gas-phase ligand exchange Ta((CH3)3CN)(N(CH3)2)3 + BCl3 → Ta((CH3)3CN)(N(CH3)2)2Cl + BCl2N(CH3)2 / ωB97X-D3(BJ) / Ta–N bond distance (reacting bond, first reactant): 2.00 angstrom / Mayer bond order of the first reactant's reacting tantalum–nitrogen bond: 1.06 / Ta Hirshfeld charge (first reactant): 0.67 e / length of the boron–chlorine bond that reacts in the second reactant: 1.74 angstrom / B–Cl Mayer bond order in the second reactant (reacting bond): 1.33 / charge on the boron centre in the second reactant by Hirshfeld partitioning: 0.16 e
the reactant complex of the gas-phase protolysis Ta((CH3)3CN)(N(CH3)2)3 + (CH3)2NNH2 → Ta(CH3N(CH3)NH)((CH3)3CN)(N(CH3)2)2 + HN(CH3)2, singlet / ωB97X-D3(BJ) / Ta–N separation for the bond that undergoes scission in the reaction: 2.04 angstrom / Ta–N Mayer BO (bond cleaved in the reaction): 1.00 / H–N separation for the bond that undergoes scission in the reaction: 1.02 angstrom / H–N Mayer BO (bond cleaved in the reaction): 0.97 / tantalum–nitrogen distance for the bond that the reaction forms: 2.43 angstrom / Mayer bond order of the new Ta–N bond made by the reaction: 0.38
protonolysis reaction Ta(NH2)2F3(g) + NH3(g) → Ta(NH2)3F2(g) + HF(g) / ωB97X-D3(BJ) / length of the new tantalum–nitrogen bond in the first reaction product: 1.99 angstrom / Mayer bond order (MBO) of the newly formed Ta–N bond in the first product: 1.14 / q_Hirshfeld(Ta) in product 1: 0.82 e / length of the new hydrogen–fluorine bond in the second reaction product: 0.93 angstrom / Mayer bond order of the new H-F bond in the second product: 0.97
an intermediate of the gas-phase ligand exchange Ta((CH3)3CN)(N(CH3)2)3 + SiH2Cl2 → TaH((CH3)3CN)(N(CH3)2)2 + SiHCl2N(CH3)2, singlet, with both the old and the new bonds, off the path / ωB97X-D3(BJ) / Ta–N separation for the bond that undergoes scission in the reaction: 2.36 angstrom / Ta–N Mayer BO (bond cleaved in the reaction): 0.31 / Si–H separation for the bond that undergoes scission in the reaction: 1.68 angstrom / Si–H Mayer BO (bond cleaved in the reaction): 0.53 / tantalum–hydrogen distance for the bond that the reaction forms: 1.94 angstrom / Mayer bond order of the new Ta–H bond made by the reaction: 0.42
protonolysis reaction Ta(NH2)Cl4(g) + NH3(g) → Ta(NH2)2Cl3(g) + HCl(g) / ωB97X-D3(BJ) / length of the new tantalum–nitrogen bond in the first reaction product: 1.97 angstrom / Mayer bond order (MBO) of the newly formed Ta–N bond in the first product: 1.24 / q_Hirshfeld(Ta) in product 1: 0.67 e / length of the new hydrogen–chlorine bond in the second reaction product: 1.28 angstrom / Mayer bond order of the new H-Cl bond in the second product: 0.99